Simulation summary

* Nb3Cu [Pm-3n]: DFT-HSE06 calculated E$_{gap}$ 0.00 eV
* Al$_{3}$In$_{2}$N$_{8}$Y$_{3}$ [P2/m]: DD-RSH-CAM calculated E$_{gap}$ 3.12 eV